Calculated properties

CaScPt2Ga2 in P-3m1, (11-20) surface, 4.4 Å film; PBEsol; electronic density of states near the Fermi level (within about 0.2 eV) 0.770 states/eV per atom
In₃AgAuPtY₃ in P3; MS-PBEl; electronic density of states near the Fermi level (within about 0.4 eV) 0.416 states/eV per atom
LuLiSTe in P3m1; AM05; conduction-band effective mass 0.80 m_0
ordered Sn₀.₃Ge₀.₆Si₀.₁ in Cm, point defect Sb_Sn (site 1 of 3), 1 in 9; r2SCAN; substitution energy E_sub 0.73 eV
RhFe₂Ti in F4̄3m; PET-OMat-S (machine-learned potential); isotropic shear modulus μ (Hill approximation) 64.89 GPa; modulus of elasticity (Hill average) 173.1 GPa; C11 231.3 GPa; C12 144.9 GPa; C44 85.22 GPa; Poisson's ratio (Voigt–Reuss–Hill average) 0.334
RuTi₂ in P4/mmm, point defect v_Ti⁰ (14-fold site), 24-atom cell, Ti-rich; r2SCAN; E_f 2.84 eV
YLaCa₂(110) surface in P4mm, 10.5 Å film; HSE12s+SOC; calculated band-gap energy 0.00 eV
Rh₄MgSr₂Ge₃ in P4̄m2, point defect Ge_Rh⁰ (site 2 of 3), 30-atom cell; r2SCAN+SOC; electronic density of states near the Fermi level (within about 0.4 eV) 0.441 states/eV per atom
Sc3PtAu2In3 in P31m, Mg substituting for In, 1 in 9; PBEsol; electronic density of states near the Fermi level (within about 0.4 eV) 0.533 states/eV per atom
Zn₃NiZr₄ in P4/mmm; PBEsol; mean atomic volume 17.3 Å³/atom
barite-type barium chromate(100) surface, 4.5 Å film; r2SCAN; specific surface energy 0.44 J m-2
GaAl4P2As3 in R3m; PET-OMAD-S (machine-learned potential); incompressibility 73 GPa
CoFeMn₂(100) surface in I4̄m2, 6.9 Å film; PBEsol (remark: doubtful); E_vac − E_F 4.64 eV
BiPd₂O₄ in P1̄, point defect Pb_Bi, 1 in 4; r2SCAN+SOC (remark: doubtful: it includes the strain energy of another functional's geometry); substitution energy E_sub -0.07 eV
ordered GaTe₀.₂₅Se₀.₅S₀.₂₅ in Pm; r2SCAN+D3(BJ); conduction-band effective mass 0.25 m_0
ordered Ba₀.₅Sr₀.₂₅Ca₀.₂₅ in F4̄3m, point defect Zr_Ca, 1 in 8; PET-OMat-S (machine-learned potential); substitution energy E_sub 2.25 eV
IrGeP(110) surface in Pmn2₁, 10.1 Å film; PBEsol; E_vac − E_F 4.90 eV
AlCuAgTi(110) surface in P4mm, 4.0 Å film; LDA (remark: doubtful: it includes the strain energy of another functional's geometry); specific surface energy 1.95 J m-2
BiScSrBaO₆ in R3; SOGGA; conduction-band effective mass 0.60 m_0
Hg₄PbSe₅(100) surface in Imm2, 8.8 Å film; PET-MAD-S 1.6 (machine-learned potential); specific surface energy 0.19 J m-2
Y3BiO3 in P-1, Se substituting for O (site 3 of 3), 1 in 12; r2SCAN; a 3.949 angstrom; lattice constant b 6.851 angstrom; c-axis lattice parameter 10.82 angstrom; average distance from the impurity site to the 4 nearest atoms 2.756 angstrom; change in cell volume per atom 4.300 %
Pt₅Fe(101̄0) surface in P6̄2m, 8.2 Å film; r2SCAN; E_vac − E_F 5.23 eV
HfMoCr4 in F-43m, Ta substituting for Hf, 1 in 4; BEEF-vdW; electronic density of states near the Fermi level (within about 0.4 eV) 1.195 states/eV per atom
HfTa3Si2 in Fmm2, neutral Hf vacancy, 36-atom cell, from the pure elements; LDA (remark: doubtful: it includes the strain energy of another functional's geometry); E_f 4.13 eV